Simulation summary

Calculations on cubic NbFe3 (Fm-3m) with DFT (PBEsol) yield a lowest zone-centre optic mode frequency (negative when imaginary) of 234.3 1/cm. With SevenNet-0 (machine-learned potential), we obtain for tetragonal Mg2ScNbO6 (P4/mmm) a heat of formation of -2.38 eV atom⁻¹.